At the r²SCAN with HSE06 band edges level, the interface between BeFe and amorphous SiO<sub>2</sub> (remark: a learned potential made the glass; doubtful) shows a hole barrier of 5.32 eV.

At the r²SCAN with HSE06 band edges level, the interface between Hf<sub>3</sub>Tl and amorphous Al<sub>2</sub>O<sub>3</sub> (remark: a learned potential made the glass; doubtful) shows a hole barrier of 4.49 eV.

According to r²SCAN+rVV10 with HSE06 band edges, Imm2 Cu2GeTe3(010) on Fm-3m PbSe(100) (remark: this method failed a lab check: a barrier's change between two metals on one substrate) has a hole barrier of 0.342 eV.

At the r²SCAN with HSE06 band edges level, the interface between MgNb and amorphous SiO<sub>2</sub> (remark: a learned potential made the glass; doubtful) shows a hole barrier of 5.74 eV.

At the r²SCAN with HSE06 band edges level, the interface between TaZr and amorphous ZrO<sub>2</sub> (remark: a learned potential made the glass; doubtful) shows a hole barrier of 4.11 eV.

At the r²SCAN with hybrid band edges level, amorphous Al0.8Ca0.2O1.02N0.25 on GaN (remark: a learned potential made the glass) shows a hole barrier of 0.390 eV.

According to r²SCAN with HSE06 band edges, the interface between Pt<sub>3</sub>Pd and amorphous ZrO<sub>2</sub> (remark: a learned potential made the glass; doubtful) has a hole barrier of 2.81 eV.

At the r²SCAN with HSE06 band edges level, MnW on amorphous Al2O3 (remark: a learned potential made the glass; doubtful) shows a hole barrier of 4.28 eV.

According to r²SCAN with hybrid band edges, the GaN–amorphous Al<sub>0.7</sub>Ti<sub>0.3</sub>O<sub>1.65</sub> interface (remark: a learned potential made the glass) has a hole barrier of 1.26 eV.

At the r²SCAN with HSE06 band edges level, SnV on amorphous ZrO2 (remark: a learned potential made the glass; doubtful) shows a hole barrier of 3.71 eV.

At the r²SCAN with hybrid band edges level, the GaN–amorphous La<sub>0.6</sub>Hf<sub>0.4</sub>O<sub>1.7</sub> interface (remark: a learned potential made the glass) shows a hole barrier of 0.741 eV.

At the r²SCAN+rVV10 with HSE06 band edges level, fcc Cu(111)/orthorhombic CsPbBr<sub>3</sub>(010) (remark: this method failed a lab check: a barrier's change between two metals on one substrate) shows a hole barrier of 0.913 eV.

According to r²SCAN with HSE06 band edges, the interface between SnZr and amorphous SiO<sub>2</sub> (remark: a learned potential made the glass; doubtful) has a hole barrier of 5.02 eV.

At the r²SCAN with HSE06 band edges level, the interface between AgTi and amorphous ZrO<sub>2</sub> (remark: a learned potential made the glass; doubtful) shows a hole barrier of 4.08 eV.

At the r²SCAN with HSE06 band edges level, the interface between Ru<sub>3</sub>La and amorphous Al<sub>2</sub>O<sub>3</sub> (remark: a learned potential made the glass; doubtful) shows a hole barrier of 4.84 eV.

According to r²SCAN with HSE06 band edges, the interface between Sr<sub>3</sub>Nb and amorphous ZrO<sub>2</sub> (remark: a learned potential made the glass; doubtful) has a hole barrier of 4.36 eV.

According to r²SCAN with HSE06 band edges, LuRu on amorphous HfSiO4 (remark: a learned potential made the glass; doubtful) has a hole barrier of 4.96 eV.

At the r²SCAN+rVV10 with HSE06 band edges level, single-layer Bi<sub>2</sub>Te<sub>3</sub> supported on V(110) (remark: the sheet didn't stay whole; this method failed a lab check: a barrier's change between two contacts, against spectra) shows a hole barrier of 1.03 eV.

According to r²SCAN+rVV10 with HSE06 band edges, single-layer BiOCl supported on Al(111) (remark: this method failed a lab check: a barrier's change between two contacts, against spectra) has a hole barrier of 3.79 eV.

At the r²SCAN+rVV10 with HSE06 band edges level, fcc Cu(111)/monoclinic BiSe<sub>2</sub>(100) (remark: this method failed a lab check: a barrier's change between two metals on one substrate) shows a hole barrier of 0.556 eV.

According to r²SCAN with HSE06 band edges, the interface between Cd<sub>3</sub>Pt and amorphous HfSiO<sub>4</sub> (remark: a learned potential made the glass; doubtful) has a hole barrier of 4.67 eV.

At the r²SCAN with HSE06 band edges level, the interface between Ti<sub>3</sub>Y and amorphous Al<sub>2</sub>O<sub>3</sub> (remark: a learned potential made the glass; doubtful) shows a hole barrier of 4.84 eV.

At the r²SCAN with HSE06 band edges level, AuLu on amorphous SiO2 (remark: a learned potential made the glass; doubtful) shows a hole barrier of 5.60 eV.

According to r²SCAN with HSE06 band edges, the interface between ScW and amorphous Al<sub>2</sub>O<sub>3</sub> (remark: a learned potential made the glass; doubtful) has a hole barrier of 4.96 eV.

According to r²SCAN with HSE06 band edges, CaLa on amorphous Al2O3 (remark: a learned potential made the glass; doubtful) has a hole barrier of 5.04 eV.

At the r²SCAN with HSE06 band edges level, the interface between GaNb and amorphous HfSiO<sub>4</sub> (remark: a learned potential made the glass; doubtful) shows a hole barrier of 4.39 eV.

According to r²SCAN with HSE06 band edges, Al on amorphous Al2O3 (remark: a learned potential made the glass; doubtful) has a hole barrier of 4.61 eV.

According to r²SCAN with HSE06 band edges, the interface between Hf<sub>3</sub>Ni and amorphous HfO<sub>2</sub> (remark: a learned potential made the glass; doubtful) has a hole barrier of 4.39 eV.

At the r²SCAN with hybrid band edges level, the 4H-SiC–amorphous Ti<sub>0.7</sub>Mg<sub>0.3</sub>O<sub>1.7</sub> interface (remark: a learned potential made the glass) shows a hole barrier of 2.06 eV.

According to r²SCAN with HSE06 band edges, the interface between Zr<sub>3</sub>Ti and amorphous Al<sub>2</sub>O<sub>3</sub> (remark: a learned potential made the glass; doubtful) has a hole barrier of 4.68 eV.

At the r²SCAN with HSE06 band edges level, the interface between BaMo and amorphous Al<sub>2</sub>O<sub>3</sub> (remark: a learned potential made the glass; doubtful) shows a hole barrier of 5.07 eV.

According to r²SCAN with HSE06 band edges, the interface between HfPt and amorphous SiO<sub>2</sub> (remark: a learned potential made the glass; doubtful) has a hole barrier of 5.23 eV.